Computed values

1. berndtite (SnS2) in P-3m1, -2.4% (0001) biaxial strain, out-of-plane dimension fixed: DFT (LDA) theoretical VBM–CBM gap 1.12 eV; vs expt.: unstrained SnS2 (hexagonal, P-3m1): band gap = 2.22 eV (300 K)